We ran r²SCAN+rVV10 on ordered In0.5Al0.5P (#122) and found that its enthalpy of formation is -0.5 eV per atom. When NaAg2SbS3 (#9) is calculated with r²SCAN+rVV10, the enthalpy of formation is -0.5 eV per atom. When iridarsenite (IrAs2) (P21/c) (no spin) is calculated with r²SCAN, the enthalpy of formation is -0.6 eV per atom. We ran r²SCAN on RbHg2F6 (Fm-3m) and found that its enthalpy of formation is -1.8 eV per atom. When AcIr2P2 (P4/nmm) is calculated with r²SCAN, the enthalpy of formation is -1.0 eV per atom. When lithium lanthanum orthosilicate (#33) is calculated with r²SCAN, the enthalpy of formation is -3.2 eV per atom. When calcium ferrate(IV) (#74) is calculated with r²SCAN+U, the enthalpy of formation is -2.2 eV per atom. We ran PBE on MnCuGe (#216) and found that its enthalpy of formation is 0.1 eV per atom. When K2EuIO6 (#225) is calculated with r²SCAN, the enthalpy of formation is -1.7 eV per atom. When Rb3MnO4 (#36) is calculated with PBE, the enthalpy of formation is -1.7 eV per atom. We ran r²SCAN on BaMnCuP2 (#131) and found that its enthalpy of formation is -0.8 eV per atom. We ran rev-vdW-DF2 on potassium auride (#139) and found that its enthalpy of formation is -0.1 eV per atom.